We ran HSE06 on tellurium replacing antimony in kermesite (antimony oxysulfide) (site 2i at 0.04 0.67 0.13) and found that its transition level above valence band (+1/0) is 1.94 eV and its transition level below conduction band (+1/0) is 0.01 eV.
We ran r²SCAN on LaCuTeS (P2$_1$/c, No. 14) and found that its nearest neighbours (Cu–S) is 2.30 Å, its nearest neighbours (Cu–Te) is 2.64 Å and its nearest neighbours (La–S) is 2.88 Å.
When the (001) surface of LaY(AsO$_4$)$_2$ (I$\bar{4}$, No. 82) (top layer 2 O, then YAs and, on the other side, top layer 2 O, then LaAs) is calculated with r²SCAN, the mean surface energy is 0.81 J/m², the filled surface states above valence top is 0.33 eV and the mean tensile surface stress averaged over directions is 2.0 N/m.
When Sn migration by the interstitial mechanism in BN (zinc-blende, charge +2) is calculated with RPA+ on r2SCAN's orbitals (remark: this method missed its lab check), the migration barrier (in all three dimensions) is 7.05 eV.
We ran r2SCAN with HSE06 band edges on Si on P's site in SrSi7P10 (P1) (site 1a at 0.92 0.64 0.16) and found that its transition level above valence band (+1/-1) is 0.98 eV and its transition level below conduction band (+1/-1) is 0.38 eV.
When the (10$\bar{1}$1) surface of TiBi (P6$_3$/mmc, No. 194) (top layer half a plane of Ti, then Bi) is calculated with r²SCAN, the outer atoms move out from slab middle (Ti) is -2.61 Å.
When strontium replacing silver in AgZnGaS$_3$ (Cm, No. 8) is calculated with r2SCAN with HSE06 band edges, the transition level above valence band (+1/0) is 1.90 eV and the transition level below conduction band (+1/0) is 0.03 eV.
We ran r2SCAN with HSE06 band edges on Ga on Ti's site in Ga4TiO8 (C2/m) and found that its transition level above valence band (0/-1) is 1.22 eV and its transition level below conduction band (0/-1) is 3.04 eV.